Computed values

1. K₂CdSnS₄ (001) surface in I4̄2m, no. 121, d_slab = 16.8 Å: DFT (PBEsol) E_vac − E_VBM 5.9 eV
2. Fr₂ScInCl₆ (110) surface in Fm3̄m, no. 225, d_slab = 7.7 Å: hybrid DFT (HSE06) E_vac − E_VBM 6.8 eV
3. BaMnAs₂O₈ (100) surface in C2/m, no. 12, d_slab = 12.1 Å: DFT (PBEsol) (remark: not the ground state) E_vac − E_VBM 6.3 eV
4. YPSe₄ in P1̄, no. 2, two-dimensional crystal, N = 2 layers: HSE06+D3(BJ) E_vac − E_VBM 6.5 eV